Computed values

formula; space group; system; functional; change in total magnetic moment of the cell on adding one Ga atom [μ_B]
hexagonal SrLaNi8B2; P6/mmm; Ga_{i} defect; r2SCAN; 0.00
Ni4B3; Pnma; interstitial Ga; r2SCAN; 0.00
Ti2GeSi3; Pmmn; interstitial Ga; r2SCAN; 0.00